tetragonal Rh2MnSb
functional: MACE-MPA-0 (machine-learned potential)
mean atomic volume: 15.8 Å³/atom

GdNi4As2 (space group P42/mnm)
functional: DFT-PBEsol
mean atomic volume: 13.7 Å³/atom

Mg3Ca4 (space group R-3, rhombohedral)
functional: DFT-PBEsol
mean atomic volume: 31.7 Å³/atom

ordered CaSi0.5Ge0.5O3 (space group Fm-3m, cubic)
functional: rigid-ion Morse (force field)
mean atomic volume: 10.1 Å³/atom

SrPdAuAs2 (space group P4/nmm)
functional: DFT-PBEsol
mean atomic volume: 20.3 Å³/atom

MgHgZn2SeS3 (space group Cm)
functional: DFT-r2SCAN
mean atomic volume: 22.7 Å³/atom

Yb2Ni4AsP3 (space group Amm2)
functional: DFT-r2SCAN
mean atomic volume: 14.3 Å³/atom

ScLa2Te2S2 (space group I4/mmm, tetragonal)
functional: MACE-MPA-0 (machine-learned potential)
mean atomic volume: 27.5 Å³/atom

ordered Cd0.75Zn0.25S0.5Te0.5 (space group P3m1, trigonal)
functional: Stillinger-Weber (force field)
mean atomic volume: 27.8 Å³/atom

CoTiGe (space group P63mc, hexagonal)
functional: DFT-r2SCAN
mean atomic volume: 13.8 Å³/atom

CuNiNb6 (space group I4/mmm, tetragonal)
functional: DFT-r2SCAN
mean atomic volume: 16.3 Å³/atom

SbS (space group Cm, monoclinic)
functional: rev-vdW-DF2
mean atomic volume: 26.2 Å³/atom